Calculated properties

[r²SCAN] Ba2CaPt2 in P4/mbm: average Bader volume of Ba = 27.3 Å^3, average Bader volume of Ca = 23.5 Å^3, average Bader volume of Pt = 37.4 Å^3
[r2SCAN+rVV10] C11H6As2Fe3O9 in Cmc2_1: average Bader volume of Fe = 10.0 Å^3, average Bader volume of H = 6.6 Å^3, average Bader volume of C = 10.6 Å^3, average Bader volume of As = 19.8 Å^3, average Bader volume of O = 19.7 Å^3
[r²SCAN] Cu2La4N in C2/m: average Bader volume of La = 26.6 Å^3, average Bader volume of Cu = 26.6 Å^3, average Bader volume of N = 15.4 Å^3
[r2SCAN+U] TlCuPuBr5 in C2/c: average Bader volume of Tl = 35.4 Å^3, average Bader volume of Cu = 16.0 Å^3, average Bader volume of Pu = 21.8 Å^3, average Bader volume of Br = 39.7 Å^3
[r²SCAN] C2PdY4 in Cmcm: average Bader volume of Y = 16.7 Å^3, average Bader volume of Pd = 33.5 Å^3, average Bader volume of C = 21.3 Å^3
[r²SCAN] CdS2Zn in P3m1: average Bader volume of Cd = 19.7 Å^3, average Bader volume of Zn = 13.9 Å^3, average Bader volume of S = 27.9 Å^3
[r2SCAN+rVV10] Rb2YbTe2 in Ibam: average Bader volume of Rb = 33.3 Å^3, average Bader volume of Yb = 20.7 Å^3, average Bader volume of Te = 66.3 Å^3
[r²SCAN] Au4Cu3Pd in P4/mmm: average Bader volume of Pd = 15.2 Å^3, average Bader volume of Cu = 10.9 Å^3, average Bader volume of Au = 17.9 Å^3
[r2SCAN+U] Mn2O11P3 in P-1: average Bader volume of Mn = 7.3 Å^3, average Bader volume of P = 2.8 Å^3, average Bader volume of O = 14.6 Å^3
[r²SCAN] FeGaHf2 in P4/mmm: average Bader volume of Hf = 15.3 Å^3, average Bader volume of Fe = 17.4 Å^3, average Bader volume of Ga = 20.4 Å^3
[r2SCAN+rVV10] CrK2NpTe4 in P2/m: average Bader volume of K = 22.5 Å^3, average Bader volume of Cr = 13.8 Å^3, average Bader volume of Np = 23.3 Å^3, average Bader volume of Te = 45.8 Å^3
[r²SCAN] PtCuZn in P3m1: average Bader volume of Pt = 18.4 Å^3, average Bader volume of Cu = 11.0 Å^3, average Bader volume of Zn = 10.7 Å^3